DFT results

Q: What does MACE-MPA-0 (machine-learned potential) give for monoclinic Bi1 Ge1 Mg10 [C2] (under biaxial strain of +1.6% in the (001) plane)?
A: The volume is 23 A^3/atom.

Task: estimate the DFT-PBEsol result for Pb2RuTaO6 [P4/mmm].
Answer: volume 13 A^3/atom